* SnSe, (110) surface slab, approximately 8 Å thick: HSE03 IP 4.72 eV
* Cs2Li2HfSe4 [#21], Ba substituting for Cs, on 1 of 8 sublattice sites: DFT-r2SCAN substitution energy E_sub 0.55 eV
* Ti4PtZn, (101) surface slab, approximately 9 Å thick: DFT-PBEsol mean density of states in a window of roughly ±0.2 eV centred on E_F 1.031 states/eV per atom
* Mo3C2Si [#194]: r2SCAN+SOC mean density of states in a window of roughly ±0.4 eV centred on E_F 0.649 states/eV per atom
* Pt7Ag4 [C2/m], (100) surface, 8.9 Å film: DFT-PBEsol calculated band gap 0.00 eV
* GaAlAsSb [#25]: DFT (LDA) (remark: doubtful: it includes the strain energy of another functional's geometry) formation energy from the elements -0.25 eV/atom
* α-Cu3V2O8 [P-1], Cr substituting for Cu (4-fold site), 1 in 6: DFT-r2SCAN substitution energy E_sub -2.34 eV
* pyrite-type LiO2(001) surface, t_film = 4.8 Å: DFT-r2SCAN avg. NN distance r_NN 1.543 Å, height difference between the highest and lowest nuclei in the film 2.252 Å
* CsSiTe3 [Cc], Bi substituting for Te (site 2 of 6), 1 in 24: DFT-HSE06 lattice parameter along the a axis 8.754 Å, length of lattice vector b 14.16 Å, c 13.65 Å, avg. dopant–NN distance 2.677 Å, atomic volume change ΔΩ/Ω_0 0.356 %
* ordered Ta0.5Nb0.5C(101) surface [#141], t_film = 11.9 Å: optB88-vdW (remark: doubtful: it includes the strain energy of another functional's geometry) surface formation energy 2.53 J/m²
* CaOBr [C2/m], sheet, 1 layer: r2SCAN+D3(BJ) direction-averaged hole mass m_h (harmonic mean) 0.846 mₑ
* YZr3(0001) surface [#194], t_film = 7.8 Å: DFT-PBEsol surface formation energy 1.59 J/m²